crystal	space group	case	method	remark	result
Mo (110), bare	-	reaction [C5H4N]* + Mo(PhEt)2 → [C5H4N]Mo(PhEt)* + PhEt (Mo(PhEt)2 = bis(ethylbenzene)molybdenum) at a full inhibitor layer of pyridine (bound by pyridine → C5H4N* + ½ H2; 4.6 per nm²), surface cell area 1.54 nm²	r2SCAN+rVV10	not checked against measurements; a structure isn't fully relaxed	reaction energy (from the separated reactants to the separated products) 1.20 eV
breaking of the Sc-O bond in a cluster model of Sc$_2$O$_3$, Sc(OH)F(H$_2$O)-OSc(OH)$_2$(H$_2$O), on reaction with HF in the aqueous phase	-	explicit solvation by 3 further H2O, 1 mol dm⁻³ etchant, mechanism in which the metal first coordinates the new ligand	PBE0-D3(BJ)/SMD//B3LYP-D4	this method missed its lab check; the change with temperature is unreliable; the metal has fewer neighbors than in many solids, so may react far more easily than its film; the metal may hold too few waters; ωB97M-V's barriers on metals are below measured ones; forms with a further bridge, which can be much lower, were left out	log10 of the Eyring rate per bond in s⁻¹ (80 °C, 1 mol/L of etchant) 6.1
gallium(III) nitride (GaN)	-	B$_\text{Ga}$–V$_\text{Ga}$, overall spin moment 2 μB when the defect charge is -1, 1 μB when it is -2	r2SCAN meta-GGA	from an extrapolated curve; such barriers missed their lab check, and real ones can be far lower	classical capture barrier from the configuration-coordinate curves (hole capture at charge -2) 1.15 eV
β-silicon nitride	P6$_3$/m, #176	Hf$_\text{Si}$, neutral defects, 1 × 10²⁰ cm⁻³, 300 K, RTA	PBEsol (partly with r2SCAN force constants) + T-matrix and Boltzmann transport	the same calculation in r2SCAN missed its lab check; this method makes the pure crystal's conductivity far too high	phonon frequency (below which 50% of the heat is carried) 5.9 THz; phonon mean free path (below which 50% of the heat is carried) 31 nm
gas-phase oxidative addition of HCl to Ir(Me-amd)(CO)$_2$ to give IrH(Me-amd)Cl(CO)$_2$	-	Me-amd: N,N'-dimethylacetamidinate	PW6B95-D3(BJ)//ωB97X-D3(BJ)	the same calculation in ωB97M-V missed its lab check on activation energies	activation enthalpy at 298 K (from separated reactants, singlet path) 50.3 kJ/mol
bare Pt(111)	-	Cl atom (bonded to 3 Pt of the surface; one of 2 alike) of the adsorbed product of the step MoO2Cl* → MoO2* + Cl* (earlier: MoO2Cl2 dissociates at its bond to Cl), coverage 0.94 per nm²	r2SCAN on r2SCAN+rVV10 geometries	the program warned about the relaxation's electronic state; the product may have lower forms	Bader charge of Cl (ground state) -0.28 e; Bader charge of Cl (with the core hole, counting its charge) 0.05 e; adsorbate's gain of Bader electrons with the core hole (which overstates the charge transfer) 0.71
h-BN-like GaN with 16.7% Y substitution on the cation sublattice, layers constrained to be planar	-	epitaxially strained to the (0001) plane of the wurtzite phase at 0% biaxial strain, single Ga$_{40}$Y$_8$N$_{48}$ SQS	r2SCAN+rVV10	-	effective coordination number of Ga 3.1; mean bond length of Ga 1.867 Å; effective coordination number of Y 4.2; mean bond length of Y 2.190 Å; effective coordination number of N 2.9; mean bond length of N 1.883 Å
amorphous Ga$_2$O$_3$	-	O atom (bonded to 3 Ga at 1.83 to 1.95 Å), defect-free, melt-quenched sample 4	LAK on r2SCAN geometries	such values missed their lab check; a learned potential made the glass	quadrupole coupling C_Q of ¹⁷O 6.55 MHz
amorphous InGaZnO$_4$	-	O atom (bonded to 2 In, 1 Ga and 1 Zn; 2.80 Å from the defect) at interstitial H (charge +1; as a hydroxyl; nearest metals Zn at 2.5 Å, Ga at 2.5 Å, In at 2.6 Å, Zn at 2.6 Å and In at 2.9 Å)	r2SCAN meta-GGA	such values missed their lab check; a learned potential made the glass; includes a lasting rearrangement of the glass	quadrupole coupling C_Q of ¹⁷O 1.89 MHz; field-gradient asymmetry η 0.70
gas-phase dissociative ionization e⁻ + SnF4(SMe2) → SnF3(SMe2)⁺ + F + 2 e⁻	-	-	ωB97M-V//ωB97X-D3(BJ)	not checked against measurements	thermochemical threshold energy at 0 K 12.09 eV
unsupported 3-cation-layer (111) slab cleaved from ferroelectric o-ZrO$_2$ (Pca21)	-	polar axis: c, in-plane lattice: relaxed, areas: as cut, surfaces: bare, face labels: by as-cut polarization	HSE06 on r2SCAN+rVV10 geometries	not checked against measurements	energy of the crystal that it was cut from relative to the bulk monoclinic (P21/c) phase 62.7 meV per cation
molybdenum disilicide (MoSi$_2$)	I4/mmm, #139	molybdenum atoms randomly occupying silicon lattice sites, defect-to-lattice-site ratio 5.8:100, corresponding to 9% of the silicon positions	LDA on PBEsol geometries	run without spin, though such a defect may be magnetic	density of states at the Fermi level 0.27 states/(eV atom)
gaseous Rh(allyl)⁻	-	anion of: (allyl)rhodium	ωB97M-V//ωB97X-D3(BJ)	more diffuse functions might bind the anion more	ground-state spin multiplicity 2
ionizing collision of an electron with a free TiCl$_3$(OSiH$_3$) molecule producing TiCl$_2$(OSiH$_3$) + Cl⁺ + 2e	-	-	r2SCAN-D4//ωB97X-D3(BJ)	not checked against measurements	thermochemical threshold energy at 0 K 17.30 eV
bare Cu(111)	-	reaction HfCp(NMe2)3 → C11H22HfN3* + H* (by C-H scission; HfCp(NMe2)3 = (cyclopentadienyl)tris(dimethylamido)hafnium) at a full inhibitor layer of CF3COOH (bound by CF3COOH → C2O2F3* + ½ H2; 6.1 per nm²), 1.48 nm² cell, gas at 10 Pa	transition-state theory on optB88-vdW//r2SCAN+rVV10	not checked against measurements; a higher saddle may lie on the way; a surface atom is drawn up, over an unknown barrier; an unconfirmed saddle; assumes that the H is carried off; the adsorbed precursor is ionized, so this holds only at about one per cell; the inhibitors move aside, over an unknown barrier; with estimated vibrations	log10 of the net rate per site in s⁻¹, ignoring competing reactions (150 °C) -16.5; log10 of the net rate per site in s⁻¹, ignoring competing reactions (250 °C) -13.7; log10 of the net rate per site in s⁻¹, ignoring competing reactions (350 °C) -11.9
bulk LaF3	P-3c1	etch reaction LaF3(s) + 2 HCl(g) → LaFCl2(g) + 2 HF(g)	r2SCAN+rVV10	-	overall reaction energy per atom removed 4.62 eV
indium zinc oxide (amorphous, 5 In per 1 Zn)	-	O atom (bonded to 4 In; 3.95 Å from the defect) at interstitial H (charge -1; as a hydroxyl; nearest metals In at 2.4 Å, In at 2.7 Å, In at 2.7 Å, In at 2.7 Å and In at 2.8 Å)	HSE06 on r2SCAN geometries	such values missed their lab check; a learned potential made the glass; it may ionize in a larger cell; metals trap two of the electrons, and in HSE06 such forms are almost never as stable as charge +1	quadrupole coupling C_Q of ¹⁷O -1.67 MHz
α-cristobalite SiO2(101) with 4.9 single silanols per nm²	-	band of the antisymmetric Ru-C stretch of CH bonded to two C and Ru (one mode per cell) at the reacting site after the step O-H* + RuCp2 → O-Ru(C5H5)* + CpH, 1.6 nm² cell	r2SCAN+rVV10	the product may have lower forms	mean length of the stretching bonds 2.087 Å; Cartesian force constant between the bond's two atoms (along the bond) 9.7 eV/Å²; share of the named motion in the band 70 %
(0001) surface of graphite	-	one impact of a neutral 5 eV Ar atom, target at 0 K, bombarded at 60° to the normal, line of incidence 1.80 and 0.95 Å from two C atoms in the top surface plane	r2SCAN molecular dynamics	the total energy wasn't well conserved; the error in the total energy is over a tenth of the energy lost; one trajectory, not a mean	kinetic energy of the atoms that stay (at the run's end, after 239 fs) 0.96 eV; gain in potential energy (at the run's end, after 239 fs) 0.09 eV; energy carried off by the damping that stands for the surrounding solid (at the run's end, after 239 fs) 0.34 eV
Si(100)-(2×1) with H-Si-Si-H surface dimers (one H per dimer atom)	-	inhibitor layer of butanal (bound by butanal + H* → C4H9O*), surface cell area 1.18 nm²	r2SCAN+rVV10	this method missed its lab check on layers' densities and losses; this layer may not form	saturation coverage (until sites run out or further molecules gain over 0.5 eV less than the first) 6.8 molecules per nm²
pair of neutral W and Hg atoms in vacuum	-	collision: head-on, energy: CM frame, electronic state: lowest found	scalar-relativistic PBE0	not checked against measurements	distance of closest approach (at 300 eV) 1.019 Å; distance of closest approach (at 1000 eV) 0.778 Å; distance of closest approach (at 3000 eV) 0.588 Å
bare (111)-oriented iridium surface	-	surface Ir atom (bonded to 9 Ir, and to C and Al of the adsorbate; 0.2 Å above the adsorbate-free surface's top heavy atom) beside intact adsorbed AlMe2(OiPr), at a coverage of 0.98/nm²	r2SCAN+rVV10	partly dissociated, with a bond stretched by over 18%	shortest bond length Ir-Ir 2.70 Å; longest bond length Ir-Ir 2.84 Å; bond length Ir-C (to the adsorbate) 2.16 Å; bond length Ir-Al (to the adsorbate) 2.61 Å
(2×2)-O/Ru(0001) (0.25 ML, hcp hollow)	-	C atom (in C4F5; bonded to F and 2 C, and to Ru of the surface; one of 2 alike) of reacted hexafluorobutadiene (split into F (on Ru) and C4F5 (on O and Ru)), at a coverage of 0.99/nm²	RPBE ΔSCF on r2SCAN+rVV10 geometries	not checked against measurements; other products may be lower	core-level C 1s binding-energy shift (relative to C bonded to 2 C and F in gaseous C4F6, after adding the adsorbate-free surface's work function) -3.45 eV
gas-phase dissociative electron attachment e⁻ + AcOEt → CH3CHOC(O)CH3 + H⁻	-	parent molecule: ethyl acetate	CCSD(T)//ωB97X-D3(BJ)	not checked against measurements	thermochemical threshold energy at 0 K 3.43 eV
4-layer WS$_2$ nanosheet with AbA–BcB–CbC–AcA interlayer registry	-	site order: bottom to top, uppercase = anion	r2SCAN+rVV10	-	spacing between the facing atomic planes of layers 1 and 2 (from the bottom) 3.129 Å; spacing between the facing atomic planes of layers 2 and 3 (from the bottom) 3.129 Å; spacing between the facing atomic planes of layers 3 and 4 (from the bottom) 3.129 Å
wurtzite cadmium selenide	-	C$_\text{i}$	r2SCAN+rVV10	the spin is unsure; a lower state may be missing	local moment on the C atom (charge 0, in its PAW sphere) 0.63 μB
gas-phase dissociative electron attachment e⁻ + MgMe2 → MgMe + CH3⁻	-	-	ωB97M-V//ωB97X-D3(BJ)	not checked against measurements	thermochemical threshold energy at 0 K 2.76 eV
the reaction NH3* + O* → NH2* + OH* on Ni/Si-terminated NiSi(111)	-	-	optB88-vdW//rev-vdW-DF2	the same calculation in rev-vdW-DF2 missed its lab check	activation barrier from the separately adsorbed reactants 0.62 eV
pre-reactive complex in the gas-phase insertion reaction of TaI$_5$ with SiF$_2$ to give Ta(SiF$_2$I)I$_4$	-	2S+1 = 1	ωB97M-V//ωB97X-D3(BJ)	not checked against measurements	enthalpy at 298 K relative to the separated reactants -36.7 kJ/mol
the gas-phase dissociative ionization e⁻ + GeH3(SiMe3) → GeH2(SiMe3)⁺ + H + 2 e⁻	-	-	r2SCAN-D4//ωB97X-D3(BJ)	not checked against measurements	thermochemical threshold energy at 0 K 10.37 eV
half-Heusler ZrNiBi	-	geometry optimized at the r²SCAN level	r2SCAN+SOC + Boltzmann transport with a constant mean free path	the same calculation in r2SCAN missed its lab check	apparent carrier density from the size of the mean Hall coefficient at 295 K 2.78 ×10²² cm⁻³; Hall mobility at 295 K per nm of mean free path 1.59 cm²/(V s)
cluster of 3 Ru atoms on the bare TiN(100) surface	-	lowest-energy structure lying parallel to the surface	r2SCAN+rVV10	-	shortest Ru-Ru distance within the cluster 2.53 Å; shortest distance to a surface N atom 1.89 Å; net Bader charge on the cluster -1.02 e; net Hirshfeld spin moment on the cluster 0.0 μB; adhesion energy against the free cluster frozen in this shape (positive if bound) 9.13 eV